Simulation summary

With HSE06+D3, we obtain for dry ice (CO₂) a calculated band gap of 8.56 eV.

With r2SCAN, we obtain for GaAl₃B₂N₆ (P3m1, #156) (at 10 gigapascals) (remark: doubtful) a CBM effective mass of 0.68 m_0.